First-principles data

| formula | method | remark | shortest Si-Si distance [Å] |
|---|---|---|---|
| Σ43 (335)[1-10] symmetric tilt grain boundary in diamond-cubic Si | r²SCAN | may depend on the cell's size | 2.29 |